[r²SCAN+U] NiNb2O6 (Pbcn): lowest optical vibration = 77 cm⁻¹